DFT results

r²SCAN gives an O atom (bonded to 3 In; 3.18 Å from the defect) at an O vacancy holding one H (charge +1; as H on metal; the missing O was bonded to 3 In and 1 Ga; nearest metals In at 2.0 Å, In at 2.1 Å, Ga at 2.1 Å, In at 2.7 Å and Ga at 3.7 Å) in amorphous In-Ga oxide (In:Ga = 3:1) (remark: not checked against measurements; a learned potential made the glass; without the cell's charged background, about 0.2 eV higher per unit of positive charge; with the core hole its sign may differ) a ΔEB(O 1s, initial state) with respect to the pristine-film O average of -0.49 eV and an O 1s binding energy shift without final-state effects, relative to the same atom in the absence of the defect of 0.05 eV.

r²SCAN gives an O atom (bonded to 2 In and 1 Ga; 3.62 Å from the defect) at an O vacancy (charge 0; the missing O was bonded to 3 In and 1 Ga; nearest metals In at 1.7 Å, Ga at 2.1 Å, In at 2.3 Å, In at 2.4 Å and Ga at 3.0 Å) in a-InGaO (In:Ga = 1:2) (remark: not checked against measurements; a learned potential made the glass; with the core hole its sign may differ) a ΔEB(O 1s, initial state) with respect to the pristine-film O average of -0.74 eV and an O 1s binding energy shift without final-state effects, relative to the same atom in the absence of the defect of 0.06 eV.

r²SCAN gives an O atom (bonded to 3 In; 3.37 Å from the defect) at interstitial H (charge +1; as a hydroxyl; nearest metals In at 2.6 Å, In at 2.7 Å, In at 2.8 Å, In at 2.9 Å and In at 3.1 Å) in a-InZnO (In:Zn = 5:1) (remark: not checked against measurements; a learned potential made the glass; without the cell's charged background, about 0.2 eV higher per unit of positive charge; with the core hole its sign may differ) a ΔEB(O 1s, initial state) with respect to the pristine-film O average of -0.33 eV and an O 1s binding energy shift without final-state effects, relative to the same atom in the absence of the defect of 0.01 eV.

r²SCAN gives an O atom (bonded to 1 In, 1 Ga and 2 Zn; 3.12 Å from the defect) at an O vacancy holding one H (charge +1; as H on metal; the missing O was bonded to 3 In and 1 Zn; nearest metals In at 2.2 Å, In at 2.5 Å, Zn at 2.5 Å, In at 2.5 Å and In at 3.0 Å) in amorphous oxide with a metal composition of In:Ga:Zn = 1:3:6 (remark: not checked against measurements; a learned potential made the glass; without the cell's charged background, about 0.2 eV higher per unit of positive charge; with the core hole its sign may differ) a ΔEB(O 1s, initial state) with respect to the pristine-film O average of 0.24 eV and an O 1s binding energy shift without final-state effects, relative to the same atom in the absence of the defect of 0.20 eV.

r²SCAN gives an O atom (neighbours Ga at 1.86 Å (which has 4 O), Ga at 1.98 Å (5 O), In at 2.18 Å (6 O), In at 2.26 Å (5 O); 3.97 Å from the defect) at an O vacancy (charge 0; the missing O was bonded to 2 In and 1 Ga; nearest metals In at 1.7 Å, In at 1.9 Å, Ga at 2.6 Å, Ga at 3.1 Å and Ga at 3.4 Å) in amorphous In-Ga-Zn oxide (In:Ga:Zn = 3:2:1) (remark: not checked against measurements; a learned potential made the glass; with the core hole its sign may differ) a ΔEB(O 1s, initial state) with respect to the pristine-film O average of 0.00 eV and an O 1s binding energy shift without final-state effects, relative to the same atom in the absence of the defect of -0.30 eV.

r²SCAN predicts that an O atom (bonded to 1 Ga and 3 Zn; 3.28 Å from the defect) at an O vacancy (charge +2; the missing O was bonded to 1 Ga and 3 Zn; nearest metals Ga at 2.1 Å, Zn at 2.4 Å, Zn at 2.4 Å, Zn at 2.6 Å and Zn at 3.3 Å) in a-GaZnO (Ga:Zn = 1:2) (remark: not checked against measurements; a learned potential made the glass; includes a lasting rearrangement of the glass; without the cell's charged background, about 0.2 eV higher per unit of positive charge; with the core hole its sign may differ) has a ΔEB(O 1s, initial state) with respect to the pristine-film O average of 0.10 eV and an O 1s binding energy shift without final-state effects, relative to the same atom in the absence of the defect of -0.16 eV.

r²SCAN gives an O atom (neighbours Zn at 1.92 Å (which has 4 O), Zn at 2.00 Å (4 O), Zn at 2.16 Å (4 O), In at 2.16 Å (5 O); 2.33 Å from the defect) at an O vacancy holding one H (charge +1; as H on metal; the missing O was bonded to 3 In and 1 Zn; nearest metals In at 2.0 Å, Zn at 2.3 Å, In at 2.4 Å, In at 2.5 Å and Zn at 2.8 Å) in amorphous oxide with a metal composition of In:Ga:Zn = 2:1:3 (remark: not checked against measurements; a learned potential made the glass; without the cell's charged background, about 0.2 eV higher per unit of positive charge; with the core hole its sign may differ) a ΔEB(O 1s, initial state) with respect to the pristine-film O average of -0.20 eV and an O 1s binding energy shift without final-state effects, relative to the same atom in the absence of the defect of 0.55 eV.

r²SCAN predicts that an O atom (bonded to 1 In and 2 Ga; 3.69 Å from the defect) at an O vacancy (charge +2; the missing O was bonded to 1 In and 2 Ga; nearest metals Ga at 2.0 Å, In at 2.6 Å, Zn at 2.8 Å, Ga at 2.8 Å and Ga at 3.2 Å) in amorphous InGaZnO4 of low density (5.24 g/cm³) (remark: not checked against measurements; a learned potential made the glass; includes a lasting rearrangement of the glass; without the cell's charged background, about 0.2 eV higher per unit of positive charge; with the core hole its sign may differ) has a ΔEB(O 1s, initial state) with respect to the pristine-film O average of 0.14 eV and an O 1s binding energy shift without final-state effects, relative to the same atom in the absence of the defect of 0.23 eV.

r²SCAN gives an O atom (bonded to 2 In and 1 Ga; 2.59 Å from the defect) at interstitial H (charge -1; as a hydroxyl; nearest metals Zn at 2.5 Å, In at 2.6 Å, In at 2.8 Å, In at 2.9 Å and In at 3.3 Å) in amorphous In-Ga-Zn oxide (In:Ga:Zn = 10:1:1) (remark: not checked against measurements; a learned potential made the glass; it may ionize in a larger cell; metals trap two of the electrons, and in HSE06 such forms are almost never as stable as charge +1; without the cell's charged background, about 0.2 eV higher per unit of positive charge; with the core hole its sign may differ) a ΔEB(O 1s, initial state) with respect to the pristine-film O average of 0.07 eV and an O 1s binding energy shift without final-state effects, relative to the same atom in the absence of the defect of 0.09 eV.

r²SCAN predicts that an O atom (bonded to 4 Zn; 2.91 Å from the defect) at interstitial H (charge -1; as H on metal; nearest metals In at 1.8 Å, Zn at 2.2 Å, Zn at 2.5 Å, In at 2.7 Å and In at 3.0 Å) in a-InZnO (In:Zn = 2:1) (remark: not checked against measurements; a learned potential made the glass; usually not the lowest form at this charge; includes a lasting rearrangement of the glass; without the cell's charged background, about 0.2 eV higher per unit of positive charge; with the core hole its sign may differ) has a ΔEB(O 1s, initial state) with respect to the pristine-film O average of 0.00 eV and an O 1s binding energy shift without final-state effects, relative to the same atom in the absence of the defect of 0.05 eV.

r²SCAN gives an O atom (bonded to 4 In; 3.52 Å from the defect) at interstitial H (charge -1; as a hydroxyl; nearest metals Zn at 2.2 Å, In at 2.5 Å, Zn at 2.5 Å, Zn at 2.6 Å and Zn at 2.7 Å) in a-InZnO (In:Zn = 1:2) (remark: not checked against measurements; a learned potential made the glass; it may ionize in a larger cell; metals trap two of the electrons, and in HSE06 such forms are almost never as stable as charge +1; includes a lasting rearrangement of the glass; without the cell's charged background, about 0.2 eV higher per unit of positive charge; with the core hole its sign may differ) a ΔEB(O 1s, initial state) with respect to the pristine-film O average of -0.43 eV and an O 1s binding energy shift without final-state effects, relative to the same atom in the absence of the defect of -0.34 eV.

r²SCAN predicts that an O atom (bonded to 2 In and 2 Ga; 2.89 Å from the defect) at an O vacancy holding one H (charge +1; as H on metal; the missing O was bonded to 1 In and 2 Ga; nearest metals Ga at 1.7 Å, In at 2.1 Å, Ga at 2.3 Å, Ga at 3.2 Å and Ga at 3.4 Å) in a-InGaO (In:Ga = 1:5) (remark: not checked against measurements; a learned potential made the glass; without the cell's charged background, about 0.2 eV higher per unit of positive charge; with the core hole its sign may differ) has a ΔEB(O 1s, initial state) with respect to the pristine-film O average of 0.50 eV and an O 1s binding energy shift without final-state effects, relative to the same atom in the absence of the defect of 0.06 eV.

r²SCAN gives an O atom (bonded to 3 Ga; 3.91 Å from the defect) at interstitial H (charge -1; as a hydroxyl; nearest metals Ga at 2.4 Å, Ga at 2.6 Å, Ga at 3.0 Å, Ga at 3.4 Å and Ga at 3.4 Å) in amorphous Ga2O3 (remark: not checked against measurements; a learned potential made the glass; metals trap two of the electrons; includes a lasting rearrangement of the glass; without the cell's charged background, about 0.2 eV higher per unit of positive charge; with the core hole its sign may differ) a ΔEB(O 1s, initial state) with respect to the pristine-film O average of 0.43 eV and an O 1s binding energy shift without final-state effects, relative to the same atom in the absence of the defect of -0.17 eV.

r²SCAN gives an O atom (neighbours Ga at 1.93 Å (which has 4 O), Zn at 2.00 Å (4 O), Zn at 2.04 Å (4 O), Ga at 2.14 Å (4 O); 2.56 Å from the defect) at an O vacancy holding one H (charge +1; as H on metal; the missing O was bonded to 3 Ga; nearest metals Ga at 1.9 Å, Ga at 2.4 Å, Ga at 2.8 Å, Zn at 2.9 Å and Zn at 3.4 Å) in a-GaZnO (Ga:Zn = 1:1) (remark: not checked against measurements; a learned potential made the glass; without the cell's charged background, about 0.2 eV higher per unit of positive charge; with the core hole its sign may differ) a ΔEB(O 1s, initial state) with respect to the pristine-film O average of 0.65 eV and an O 1s binding energy shift without final-state effects, relative to the same atom in the absence of the defect of 0.49 eV.

r²SCAN gives an O atom (bonded to 1 Ga and 2 Zn; 2.76 Å from the defect) at an O vacancy holding two H (charge +2; as one H on metal and a hydroxyl; the missing O was bonded to 2 Ga and 2 Zn; nearest metals Ga at 1.7 Å, Ga at 2.3 Å, Zn at 2.4 Å, Zn at 2.5 Å and Ga at 3.5 Å) in a-GaZnO (Ga:Zn = 2:1) (remark: not checked against measurements; a learned potential made the glass; without the cell's charged background, about 0.2 eV higher per unit of positive charge; with the core hole its sign may differ) a ΔEB(O 1s, initial state) with respect to the pristine-film O average of -0.28 eV and an O 1s binding energy shift without final-state effects, relative to the same atom in the absence of the defect of 0.03 eV.

r²SCAN gives an O atom (bonded to 1 In, 2 Ga and 1 Zn; 3.84 Å from the defect) at an O vacancy (charge +2; the missing O was bonded to 1 Ga and 2 Zn; nearest metals Ga at 2.2 Å, Zn at 2.4 Å, Zn at 2.6 Å, Ga at 3.2 Å and Ga at 3.5 Å) in amorphous In-Ga-Zn oxide (In:Ga:Zn = 1:4:1) (remark: not checked against measurements; a learned potential made the glass; includes a lasting rearrangement of the glass; without the cell's charged background, about 0.2 eV higher per unit of positive charge; with the core hole its sign may differ) a ΔEB(O 1s, initial state) with respect to the pristine-film O average of 0.22 eV and an O 1s binding energy shift without final-state effects, relative to the same atom in the absence of the defect of -0.25 eV.

r²SCAN gives an O atom (bonded to 2 In and 2 Zn; 3.32 Å from the defect) at interstitial H (charge +1; as a hydroxyl; nearest metals Zn at 2.3 Å, Zn at 2.5 Å, In at 2.8 Å, In at 2.8 Å and In at 3.0 Å) in a-InZnO (In:Zn = 1:3) (remark: not checked against measurements; a learned potential made the glass; includes a lasting rearrangement of the glass; without the cell's charged background, about 0.2 eV higher per unit of positive charge; with the core hole its sign may differ) a ΔEB(O 1s, initial state) with respect to the pristine-film O average of 0.19 eV and an O 1s binding energy shift without final-state effects, relative to the same atom in the absence of the defect of 0.07 eV.

r²SCAN gives an O atom (bonded to 2 In and 1 Ga; 3.31 Å from the defect) at an O vacancy (charge +2; the missing O was bonded to 2 In and 1 Ga; nearest metals In at 2.0 Å, Ga at 2.1 Å, In at 2.7 Å, Zn at 3.1 Å and Ga at 3.1 Å) in amorphous oxide with a metal composition of In:Ga:Zn = 4:1:1 (remark: not checked against measurements; a learned potential made the glass; without the cell's charged background, about 0.2 eV higher per unit of positive charge; with the core hole its sign may differ) a ΔEB(O 1s, initial state) with respect to the pristine-film O average of 0.28 eV and an O 1s binding energy shift without final-state effects, relative to the same atom in the absence of the defect of -0.17 eV.

r²SCAN predicts that an O atom (bonded to 4 In; 3.12 Å from the defect) at an O vacancy holding one H (charge +1; as H on metal; the missing O was bonded to 4 In; nearest metals In at 2.0 Å, In at 2.3 Å, In at 2.4 Å, In at 2.8 Å and In at 4.0 Å) in amorphous In2O3 (remark: not checked against measurements; a learned potential made the glass; without the cell's charged background, about 0.2 eV higher per unit of positive charge; with the core hole its sign may differ) has a ΔEB(O 1s, initial state) with respect to the pristine-film O average of 0.24 eV and an O 1s binding energy shift without final-state effects, relative to the same atom in the absence of the defect of 0.05 eV.

r²SCAN predicts that an O atom (bonded to 2 In and 1 Ga; 3.19 Å from the defect) at an O vacancy holding one H (charge +1; as H on metal; the missing O was bonded to 3 In and 1 Zn; nearest metals In at 2.1 Å, In at 2.2 Å, Zn at 2.6 Å, In at 2.7 Å and Zn at 2.9 Å) in amorphous oxide with a metal composition of In:Ga:Zn = 3:1:1 (remark: not checked against measurements; a learned potential made the glass; without the cell's charged background, about 0.2 eV higher per unit of positive charge; with the core hole its sign may differ) has a ΔEB(O 1s, initial state) with respect to the pristine-film O average of -0.07 eV and an O 1s binding energy shift without final-state effects, relative to the same atom in the absence of the defect of -0.04 eV.

r²SCAN gives an O atom (neighbours Ga at 1.89 Å (which has 5 O), Zn at 2.07 Å (3 O), Zn at 2.07 Å (4 O), Zn at 2.12 Å (5 O), Zn at 2.32 Å (4 O); 3.16 Å from the defect) at an O vacancy (charge 0; the missing O was bonded to 1 Ga and 3 Zn; nearest metals Zn at 1.2 Å, Ga at 1.9 Å, Zn at 2.3 Å, Zn at 2.6 Å and Zn at 3.6 Å) in amorphous oxide with a metal composition of In:Ga:Zn = 2:1:2 (remark: not checked against measurements; a learned potential made the glass; with the core hole its sign may differ) a ΔEB(O 1s, initial state) with respect to the pristine-film O average of 0.06 eV and an O 1s binding energy shift without final-state effects, relative to the same atom in the absence of the defect of 0.41 eV.

r²SCAN gives an O atom (bonded to 2 Ga and 1 Zn; to 2 Ga without the defect; 3.16 Å from the defect) at interstitial H (charge -1; as H on metal; nearest metals Ga at 1.5 Å, Zn at 2.3 Å, Ga at 3.1 Å, Ga at 3.2 Å and Ga at 3.2 Å) in amorphous In-Ga-Zn oxide (In:Ga:Zn = 1:2:1) (remark: not checked against measurements; a learned potential made the glass; usually not the lowest form at this charge; without the cell's charged background, about 0.2 eV higher per unit of positive charge; with the core hole its sign may differ) a ΔEB(O 1s, initial state) with respect to the pristine-film O average of -0.28 eV and an O 1s binding energy shift without final-state effects, relative to the same atom in the absence of the defect of 0.64 eV.

r²SCAN predicts that an O atom (bonded to 1 In and 3 Zn; 3.91 Å from the defect) at an O vacancy (charge 0; the missing O was bonded to 3 In and 1 Zn; nearest metals Zn at 1.6 Å, In at 2.1 Å, In at 2.3 Å, In at 2.8 Å and In at 2.9 Å) in amorphous oxide with a metal composition of In:Ga:Zn = 5:1:6 (remark: not checked against measurements; a learned potential made the glass; with the core hole its sign may differ) has a ΔEB(O 1s, initial state) with respect to the pristine-film O average of -0.32 eV and an O 1s binding energy shift without final-state effects, relative to the same atom in the absence of the defect of -0.17 eV.

r²SCAN predicts that an O atom (bonded to 1 In and 3 Zn; 3.64 Å from the defect) at interstitial H (charge +1; as a hydroxyl; nearest metals Zn at 2.2 Å, Zn at 2.4 Å, Zn at 2.5 Å, Zn at 2.6 Å and Zn at 3.0 Å) in amorphous In-Zn oxide (In:Zn = 1:5) (remark: not checked against measurements; a learned potential made the glass; includes a lasting rearrangement of the glass; without the cell's charged background, about 0.2 eV higher per unit of positive charge; with the core hole its sign may differ) has a ΔEB(O 1s, initial state) with respect to the pristine-film O average of 0.10 eV and an O 1s binding energy shift without final-state effects, relative to the same atom in the absence of the defect of 0.01 eV.